Simulation summary

[r²SCAN+rVV10] amorphous SiO2 with 4.1 Si-CH3 per nm², C atom (in C5H8O2; bonded to H and 2 C, and to C of the surface) of reacted acetylacetone (enol) (turned into C6H11O2 (with CH3 from the slab, on Si)), coverage 0.69 per nm² (remark: one small patch, and a learned potential made the glass; other products may be lower): bond length C-H = 1.09 Å, bond length C-C = 1.52 Å, bond length C-C (to the surface) = 1.50 Å, height above the adsorbate-free surface's top heavy atom = 1.1 Å